Computed values

MnCu4In [P63mc], (10-10) surface, 4.2 Å film / GGA-PBEsol / density of states within about 0.2 eV of the Fermi level: 0.575 states/eV per atom / spin polarisation near the Fermi level: -21.58 %